Calculated properties

| compound | case | functional | remark | result |
|---|---|---|---|---|
| Ru(0001) (clean surface) | reaction TiBr4 → TiBr3* + Br* at a full inhibitor layer of (dimethylamino)trimethylsilane (bound by SiMe3(NMe2) → SiC5H14N* + ½ H2; 1.9 per nm²), 1.57 nm² slab cell, gas phase at 10 Pa | transition-state theory on r2SCAN+rVV10 | not checked against measurements; from a constrained structure, not a true saddle; the adsorbed precursor is ionized, so this holds only at about one per cell; the inhibitors move aside, over an unknown barrier; the product can fall back, so it assumes a further step that takes 1 s; the top may be a constrained point on the way into the layer; with estimated vibrations | log10 of the net rate per site in s⁻¹ at 250 °C, ignoring competing reactions 4.1; log10 of the net rate per site in s⁻¹ at 400 °C, ignoring competing reactions 4.0; log10 of the net rate per site in s⁻¹ at 550 °C, ignoring competing reactions 3.2 |
| amorphous HfO2 surface with an OH density of 6.7 nm⁻² | reaction O-H* + Hf(MeCp)2Me2 → O-Hf(MeCp)2Me* + CH4 (Hf(MeCp)2Me2 = dimethylbis(methylcyclopentadienyl)hafnium) at a full inhibitor layer of acetylacetone (enol) (bound by Hacac + OH* → C5H7O2* + H2O; 3.3 per nm²), surface cell area 1.19 nm² | r2SCAN+rVV10 | not checked against measurements; from a constrained structure, not a true saddle; one patch of a glass that a learned potential made | energy of the transition state with respect to the separated reactants 2.95 eV; activation energy E_a referenced to the adsorbed state 3.65 eV; ΔE_TS, inhibited minus uninhibited surface, each at its best site 3.46 eV |
| Cu(111) (clean surface) | bis(ethylcyclopentadienyl)ruthenium adsorbed on a full inhibitor layer of isopropanol (bound by iPrOH → C3H7O* + ½ H2; 3.4 per nm²), surface cell area 1.48 nm² | transition-state theory on optB88-vdW//r2SCAN+rVV10 | not checked against measurements; with estimated vibrations | log10 k_des (k_des in s⁻¹) for desorption of the intact molecule at 150 °C 10.2; log10 k_des (k_des in s⁻¹) for desorption of the intact molecule at 250 °C 11.7; log10 k_des (k_des in s⁻¹) for desorption of the intact molecule at 350 °C 12.7 |
| bare TiN(100) slab | WCl5 adsorbed on a full inhibitor layer of acetic acid (bound by AcOH → C2H3O2* + ½ H2; 5.6 per nm²), less one molecule per cell,, surface cell area 1.78 nm² | rev-vdW-DF2//r2SCAN+rVV10 | not checked against measurements; its electronic state is in doubt | energy change on adsorption of the intact molecule (negative if bound) -2.21 eV |
| a-SiO2 (4.1 OH/nm²) bearing O-MoH(C5H5)2* formed by O-H* + Cp2MoH2 → O-MoH(C5H5)2* + H2 | reaction MoH(C5H5)2* + H2 → MoH2(C5H5)2* + H* (with that H on an atom that held the fragment, and then MoC10H12 leaves to the gas), 1.45 nm² slab cell, gas phase at 10 Pa | transition-state theory on r2SCAN+rVV10 | not checked against measurements; an approximate top, which may be no true saddle; one patch of a glass that a learned potential made; the precursor's own reaction is doubtful; the slab has a lower form | Arrhenius activation energy for reaction from the adsorbed state (250 °C) 1.22 eV; log10 A (s⁻¹), reaction from the adsorbed state, 250 °C 11.6; log10 of the first-order rate constant for reaction of the adsorbed species, in s⁻¹, at 250 °C -0.1; decadic logarithm of the reverse reaction rate constant, k in s⁻¹, at 250 °C 1.2; log10 of the reaction probability per surface collision at 250 °C -12.8 |
| bare W(110) | tetrakis(dimethylamido)hafnium adsorbed on a full inhibitor layer of octylphosphonic acid (bound by OctPO3H2 → PC8H18O3* + ½ H2; 5.4 per nm²), less one molecule per cell,, 1.48 nm² cell, gas at 10 Pa | transition-state theory on r2SCAN+rVV10 | not checked against measurements; the reference layer relaxed to a lower form; with estimated vibrations | lg θ_eq for molecular adsorption at 250 °C, with no reactions considered -10.7 |